Hf2Ni3CuGa2 (P3m1), +1.5% uniaxial deformation along [0001]
functional: r²SCAN
density of states within about 0.2 eV of the Fermi level: 0.375 states/eV per atom
energy relative to the unstrained cell: 2.365 meV/atom
uniaxial stress, positive in tension: 3.487 GPa

Lu5Se4P (I4/mmm)
functional: GGA-PBEsol
density of states within about 0.2 eV of the Fermi level: 0.366 states/eV per atom

UFeS3 (Cmcm), uniaxial strain ∥ [001]: +2.4%, transverse dimensions constant
functional: DFT-LDA
density of states within about 0.2 eV of the Fermi level: 1.457 states/eV per atom
spin polarisation near the Fermi level: 85.65 %
largest spin moment on one atom: 1.613 μB
energy relative to the unstrained cell: 6.852 meV/atom
uniaxial stress, positive in tension: 5.499 GPa

Ni3Sn-type Ni3In, at p = 4 GPa
functional: BEEF-vdW
density of states within about 0.2 eV of the Fermi level: 1.081 states/eV per atom
spin polarisation near the Fermi level: -42.26 %
largest spin moment on one atom: 0.169 μB

MAX-phase Ta2GaC, uniaxial strain ∥ [1-100]: +2.25%, transverse dimensions constant
functional: r²SCAN
density of states within about 0.2 eV of the Fermi level: 0.382 states/eV per atom
energy relative to the unstrained cell: 7.539 meV/atom
uniaxial stress, positive in tension: 7.201 GPa

Fe2NiB2 (P4/mbm)
functional: GGA-PBEsol
density of states within about 0.2 eV of the Fermi level: 0.851 states/eV per atom
spin polarisation near the Fermi level: -7.63 %
largest spin moment on one atom: 1.462 μB
magnetocrystalline anisotropy (positive for an easy axis): -0.064 meV/atom
magnetocrystalline anisotropy per volume (positive for an easy axis): -1.244 MJ/m³
orbital moment of the most magnetic element: 0.018 μB

TaV2 (Cmmm), +0.8% uniaxial deformation along [100]
functional: SOGGA
density of states within about 0.2 eV of the Fermi level: 1.607 states/eV per atom

Cs3OsO4 (I4/mmm)
functional: TM
density of states within about 0.2 eV of the Fermi level: 0.655 states/eV per atom
spin polarisation near the Fermi level: 99.97 %
largest spin moment on one atom: 0.623 μB

W2Co2NiRh (C2)
functional: SG4
density of states within about 0.2 eV of the Fermi level: 1.057 states/eV per atom

Ir3Ni2GeSi4 (Amm2)
functional: GGA-PBEsol
density of states within about 0.2 eV of the Fermi level: 0.449 states/eV per atom

Ni3Ga (I4/mmm)
functional: AM05
remark: doubtful: the average over energy may be far from the value at the Fermi level itself, and can even change the other way
density of states within about 0.2 eV of the Fermi level: 1.278 states/eV per atom

Ti2TaGe3 (Cmmm)
functional: r²SCAN
density of states within about 0.2 eV of the Fermi level: 0.508 states/eV per atom

HfCuSn (P63/mmc)
functional: r²SCAN
remark: doubtful: the k-mesh, or the interpolation on it, may be too coarse
density of states within about 0.2 eV of the Fermi level: 0.326 states/eV per atom

SnAl2C (R-3m), keeping the GaAl2C lattice
functional: HISS
density of states within about 0.2 eV of the Fermi level: 0.198 states/eV per atom
mean Fermi velocity: 11.48 10⁵ m/s

Mo2Cr2C3 (C2/m)
functional: GGA-PBEsol
density of states within about 0.2 eV of the Fermi level: 0.650 states/eV per atom

Sc2TaFe (Imm2)
functional: GGA-PBEsol
density of states within about 0.2 eV of the Fermi level: 0.677 states/eV per atom
mean Fermi velocity: 3.108 10⁵ m/s
shear modulus (Hill average): 63.31 GPa
Young's modulus (Hill average): 159.3 GPa
Poisson's ratio (Hill average): 0.258
longitudinal speed of sound in a polycrystal: 5.014 km/s

Ti3MoCo2Si3 (Amm2), -2% (001) biaxial strain
functional: GGA-PBEsol
density of states within about 0.2 eV of the Fermi level: 0.539 states/eV per atom
energy relative to the unstrained cell: 12.32 meV/atom
mean in-plane stress, positive in tension: -7.718 GPa

MoAl (Pmma)
functional: r²SCAN+SOC
density of states within about 0.2 eV of the Fermi level: 0.532 states/eV per atom
mean Fermi velocity: 5.394 10⁵ m/s

MoReS2Te2 (P-6m2)
functional: DFT-LDA
density of states within about 0.2 eV of the Fermi level: 0.340 states/eV per atom

TiW2Se4Te2 (P3m1)
functional: HSE
density of states within about 0.2 eV of the Fermi level: 0.193 states/eV per atom

PdAuSb2 (P-3m1), at p = 2 GPa
functional: GGA-PBEsol
density of states within about 0.2 eV of the Fermi level: 0.411 states/eV per atom
mean Fermi velocity: 7.667 10⁵ m/s
shear modulus (Hill average): 22.05 GPa
Young's modulus (Hill average): 62.28 GPa
elastic constant C11: 143.3 GPa
elastic constant C12: 119.8 GPa

V2O3 (C2/m)
functional: DFT-LDA
density of states within about 0.2 eV of the Fermi level: 0.693 states/eV per atom

Co5Ni3 (I-4m2)
functional: rev-vdW-DF2
density of states within about 0.2 eV of the Fermi level: 1.023 states/eV per atom
spin polarisation near the Fermi level: -69.23 %
largest spin moment on one atom: 1.647 μB

FeMn (R-3m)
functional: revTPSS
remark: not the ground state; doubtful
density of states within about 0.2 eV of the Fermi level: 1.654 states/eV per atom
mean Fermi velocity: 3.073 10⁵ m/s